Simulation summary

a-SiO<sub>2</sub> with an OH site density of 4.1 sites/nm², full inhibitor layer of FC6H4NH2 (bound by FC6H4NH2 + OH* → C6H5NF* + H2O), 1.45 nm² cell, 3.4 molecules per nm² | ωB97M-V//r2SCAN+rVV10 (remark: r2SCAN+rVV10 missed its lab check on layers' densities and losses; one patch of a glass that a learned potential made; the full layer is unfavourable at 200 °C and 100 Pa; the slab has a lower form; this layer may not form) | average ΔE of reaction per molecule 0.07 eV | reaction energy for re-adsorption of the most weakly bound molecule 0.19 eV
clean copper (111) surface, full inhibitor layer of benzoic acid (bound by PhCOOH → C7H5O2* + ½ H2), 1.48 nm² cell, 5.4 molecules per nm² | optB88-vdW//r2SCAN+rVV10 (remark: r2SCAN+rVV10 missed its lab check on layers' densities and losses) | average ΔE of reaction per molecule -1.03 eV | reaction energy for re-adsorption of the most weakly bound molecule -0.56 eV
clean molybdenum (110) surface, full inhibitor layer of 3-hexyne (bound by hexyne → C6H9* + ½ H2), 1.54 nm² cell, 3.3 molecules per nm² | r2SCAN+rVV10 (remark: this method missed its lab check on layers' densities and losses) | average ΔE of reaction per molecule -3.30 eV | reaction energy for re-adsorption of the most weakly bound molecule -2.67 eV
clean ruthenium (0001) surface, full inhibitor layer of acetylacetone (enol) (bound by Hacac → C5H7O2* + ½ H2), 1.57 nm² cell, 2.5 molecules per nm² | r2SCAN+rVV10 (remark: this method missed its lab check on layers' densities and losses) | average ΔE of reaction per molecule -1.94 eV | reaction energy for re-adsorption of the most weakly bound molecule -1.13 eV